Simulation summary

Crystal & Symmetry & Method & Remark & Mean electron effective mass [m_e] \\
\hline
InPO$_{4}$ & F$\bar{4}$3m & MS-PBEl & - & 0.50 \\
BaAl$_{2}$SnO$_{6}$ & P$\bar{3}$m1 & HSE06+D3(BJ) & - & 0.44 \\
BaSc$_{2}$Te$_{4}$ & Cccm & LDA & doubtful & 1.26 \\
CsKAuSb & Ama2 & r²SCAN-L & doubtful & 0.60 \\
Ag$_{2}$B$_{2}$TeS$_{2}$Se & C2 & r²SCAN & - & 0.33 \\
Sr2AuP & Fm-3m & GGA-PBEsol & - & 0.13 \\
CaPbCdO$_{2}$Br$_{2}$ & Cm & r²SCAN+rVV10 & - & 0.67 \\
Na$_{2}$CdSTe & P3m1 & rVV10 & - & 0.12 \\
In$_{3}$AlGaSb$_{5}$ & Cm & HSE & - & 0.04 \\
Cu$_{2}$CdSiSe$_{2}$Te$_{2}$ & C2 & r²SCAN & - & 0.10 \\
In$_{4}$GaAlP$_{2}$As$_{4}$ & P1 & GGA-PBEsol & - & 0.04 \\
Na2AsPS4 & P1 & r²SCAN+D3(BJ) & - & 0.71 \\
HfPdGe & F$\bar{4}$3m & v2-sregTM & - & 0.63 \\
CsRbTeSe & P3m1 & MGGAC & - & 0.38 \\
Cs$_{2}$RbPF$_{6}$ & Fm$\bar{3}$m & HSE & doubtful & 1.17 \\
La$_{2}$YScO$_{6}$ & P$\bar{6}$m2 & GGA-PBEsol & - & 0.53 \\